- ZnPt₂Sc (I4/mmm), neutral Sc vacancy (V_{Sc}), 32 atoms per supercell: r2SCAN meta-GGA D(E) averaged from about 0.4 eV below to about 0.4 eV above EF 0.290 states/eV per atom
- SnGe₁₄C (P3m1), neutral Ge vacancy (V_{Ge}) (site 13 of 14), 48 atoms per supercell: DFT (PBEsol) D(E) averaged from about 0.4 eV below to about 0.4 eV above EF 0.206 states/eV per atom
- GaNi₂Pt (I4̄m2), neutral Ga-on-Pt antisite (Ga_{Pt}), 32 atoms per supercell: MS-PBEl D(E) averaged from about 0.4 eV below to about 0.4 eV above EF 0.956 states/eV per atom
- CuCr₄Te₈ (F4̄3m): vdW-DF-C09 D(E) averaged from about 0.4 eV below to about 0.4 eV above EF 0.458 states/eV per atom, spin polarization P close to the Fermi level 37.52 %, highest spin moment of any atom 2.881 Bohr magnetons
- W₂La₃N₆ (I4/mmm), neutral B interstitial (Bᵢ), 33 atoms per supercell: DFT (PBEsol) D(E) averaged from about 0.4 eV below to about 0.4 eV above EF 0.285 states/eV per atom
- V6AlGe (Pm-3): DFT (PBEsol) D(E) averaged from about 0.4 eV below to about 0.4 eV above EF 1.372 states/eV per atom, spin polarization P close to the Fermi level -3.82 %, highest spin moment of any atom 0.100 Bohr magnetons
- IrMoZrHf (F4̄3m): optB88-vdW D(E) averaged from about 0.4 eV below to about 0.4 eV above EF 0.793 states/eV per atom
- Ga₂LaGe₂ (P3̄m1), neutral Ga vacancy (V_{Ga}), 30 atoms per supercell: r2SCAN meta-GGA D(E) averaged from about 0.4 eV below to about 0.4 eV above EF 0.278 states/eV per atom
- Ga₈Sr₃ (P1̄), neutral Ga vacancy (V_{Ga}) (site 2 of 4), 44 atoms per supercell: r2SCAN+SOC D(E) averaged from about 0.4 eV below to about 0.4 eV above EF 0.386 states/eV per atom
- Cu₅NiPt₂ (Pbam), neutral Cu-on-Ni antisite (Cu_{Ni}), 32 atoms per supercell: r2SCAN meta-GGA D(E) averaged from about 0.4 eV below to about 0.4 eV above EF 0.636 states/eV per atom
- Pt₃Mo (Pmmm): r2SCAN meta-GGA D(E) averaged from about 0.4 eV below to about 0.4 eV above EF 0.738 states/eV per atom
- Zr₄AsSeS₄ (Cm): r2SCAN meta-GGA D(E) averaged from about 0.4 eV below to about 0.4 eV above EF 0.411 states/eV per atom, energy of mixing ΔE_mix (reference states: Zr₄AsSe₅ and Zr₄AsS₅, both in space group C2/m) -4.845 meV/atom
- C14 WBe₂, neutral Be vacancy (V_{Be}) (site 1 of 2), 36 atoms per supercell: r2SCAN meta-GGA D(E) averaged from about 0.4 eV below to about 0.4 eV above EF 0.264 states/eV per atom
- Ga₃Cu₂La (P6/mmm), neutral Cu-on-Ga antisite (Cu_{Ga}), 36 atoms per supercell: HSE06 hybrid DFT D(E) averaged from about 0.4 eV below to about 0.4 eV above EF 0.252 states/eV per atom
- TaB₂ (P3̄m1): DFT-LDA D(E) averaged from about 0.4 eV below to about 0.4 eV above EF 0.332 states/eV per atom
- Rh₆MnCr (P4/mmm): r2SCAN meta-GGA D(E) averaged from about 0.4 eV below to about 0.4 eV above EF 1.082 states/eV per atom, spin polarization P close to the Fermi level 28.92 %, highest spin moment of any atom 3.802 Bohr magnetons